When monoclinic ordered Sn0.25Si0.75O2 in C2/m is calculated with PBE, the reciprocal of the direction-averaged inverse hole effective mass is 1.374 m₀.
We ran optB88-vdW on a sheet of monoclinic Mo2S2Se4W in Cm (layer count 1) and found that its reciprocal of the direction-averaged inverse hole effective mass is 0.599 m₀.
When a sheet of PbS (lead sulfide) is calculated with WC, the reciprocal of the direction-averaged inverse hole effective mass is 0.177 m₀.
When tetragonal Cs2HI in P4/mbm is calculated with BLYP, the reciprocal of the direction-averaged inverse hole effective mass is 4.118 m₀, the shear modulus (VRH average) is 4.53 GPa, the Hill-averaged Young's modulus is 11.88 GPa, the single-crystal elastic constant C11 is 18.62 GPa, the single-crystal elastic constant C12 is 6.36 GPa and the single-crystal elastic constant C13 is 4.39 GPa.
We ran LDA on orthorhombic K2SiO3 (potassium metasilicate) in Cmcm (remark: doubtful) and found that its reciprocal of the direction-averaged inverse hole effective mass is 1.516 m₀.
When rhombohedral Ag2BrCl3Li2 in R3m is calculated with revPBE+D3(BJ), the reciprocal of the direction-averaged inverse hole effective mass is 1.003 m₀.
We ran LDA on triclinic AlAs3Ga3In2P3 in P1 and found that its reciprocal of the direction-averaged inverse hole effective mass is 0.141 m₀ and its formation energy referenced to the C2 phases of In2Ga3AlAs6 and In2Ga3AlP6 is 4.295 meV atom⁻¹.
When rutile titanium dioxide is calculated with r²SCAN, the reciprocal of the direction-averaged inverse hole effective mass is 2.470 m₀. In the lab, TiO2 (anatase, I41/amd) shows a hole mass of 0.8 m_e.
When a sheet of monoclinic AlCl3 (aluminum chloride) in C2/m (layer count 1) is calculated with vdW-DF-cx (remark: doubtful), the reciprocal of the direction-averaged inverse hole effective mass is 1.998 m₀.
We ran RPBE on monoclinic NbO8Sc2Ta in Cm and found that its reciprocal of the direction-averaged inverse hole effective mass is 7.248 m₀.
When rhombohedral GaInO6Sc2 in R3 is calculated with PBE (remark: doubtful), the reciprocal of the direction-averaged inverse hole effective mass is 2.012 m₀.
When a sheet of orthorhombic ordered W0.5Mo0.5Se2 in Pmma (4 ML) is calculated with r2SCAN+rVV10, the reciprocal of the direction-averaged inverse hole effective mass is 0.825 m₀.